First-principles data

formula & symmetry & system & functional & remark & net moment [μB per atom] \\
\hline
YIn3Ir4O14 & R-3m & - & AM05 & - & 0.0 \\
monoclinic CoNi4Cu5 & C2/m, #12 & - & WC & - & 0.3 \\
tetragonal dysprosium vanadate & I4_1/a, #88 & - & DFT-r2SCAN & - & 0.8 \\
orthorhombic LaCrSe3 (010) & Pnma, #62 & 5.9 Å film & DFT-HSE06 & - & 0.6 \\
rhombohedral MgCoO3 & R-3, #148 & - & optPBE-vdW & - & 0.2 \\
Mg2CoAs2O8 & P-1 & - & HSEsol & - & 0.2 \\
tetragonal CoFePd3Ni3 & P4mm, #99 & - & LAK & - & 1.1 \\
monoclinic Rb2VSe5 (001) & C2, #5 & 9.8 Å film & DFT-r2SCAN & not the ground state & 0.0 \\
CoNi3Cu2 & - & (0001)-oriented film, about 12 Å thick, with Pt for the outermost Ni & DFT-PBEsol & - & 0.4 \\
orthorhombic Pt4NiGa (010) & Cmmm, #65 & 11.1 Å film & LDA (VWN) & - & 0.1 \\
tetragonal Fe6PtPdNi2 & P4mm, #99 & - & DFT-HSE06 & - & 2.1 \\
tetragonal HfZr3VN5 (110) & I4mm, #107 & 4.5 Å film & DFT-PBEsol & not the ground state & 0.1 \\
tetragonal Co8Ga (001) & I4/mmm, #139 & 5.2 Å film & DFT-r2SCAN & - & 1.6 \\
tetragonal Fe2Ir3Zn (110) & P4/mmm, #123 & 3.8 Å film & DFT-HSE06 & - & 1.4 \\
orthorhombic CrZn7Ir & Imm2, #44 & - & DFT-r2SCAN & - & 0.4 \\
Fe2Al & - & (0001)-oriented film, about 10 Å thick ({111} on the underlying cubic axes) & mBEEF & - & 1.5 \\
hexagonal Co2AgAl (11-20) & P-6m2, #187 & 8.0 Å film & HISS & - & 1.0 \\
monoclinic MnCo2Se6 & C2/m, #12 & two-dimensional (2D) nanosheet, 1 layer & rVV10 & - & 0.3 \\
MoCr & Fd-3m & (001) surface, 12.0 Å film & DFT-PBEsol & doubtful & 0.4 \\
tetragonal nickel(III) phosphate & I4_1md, #109 & - & WC & - & 0.2 \\
tetragonal Cs2VF4 (100) & I4/mmm, #139 & 10.6 Å film & HSE03 & not the ground state & 0.4 \\
tetragonal FeCo2Pt (110) & P4mm, #99 & 7.4 Å film & HSEsol & - & 1.9 \\
FePd2Zn & - & (110)-oriented film, about 8 Å thick, with Ga for the outermost Zn & vdW-DF-cx & - & 0.8 \\
tetragonal MnFeAl (100) & P4/nmm, #129 & 5.6 Å film & DFT-r2SCAN & - & 2.1 \\
Ta2TiO6 & P42/mnm & - & DFT-HSE06 & - & 0.2 \\
tetragonal Ti2Mn2VNiAl2 & P-4m2, #115 & - & DFT-PBEsol & doubtful & 0.0 \\
monoclinic IrNiO4 & P2/c, #13 & - & DFT-r2SCAN & doubtful & 0.1 \\
Co3B & Pnma & (100) surface, 5.1 Å film & DFT-r2SCAN & - & 1.2 \\
D019 Fe3Ge & P63/mmc & (10-11) surface, 12.0 Å film & optPBE-vdW & - & 1.6 \\
tetragonal ErCo2Si2 & I4/mmm, #139 & - & PBEsol+SOC & - & 0.5 \\
tetragonal Sr2NiO3Cl & P4/nmm, #129 & - & DFT-PBEsol & - & 0.1 \\
FeIr4Zn & - & (110)-oriented film, about 8 Å thick, with Co for the outermost Fe & DFT-r2SCAN & - & 0.6 \\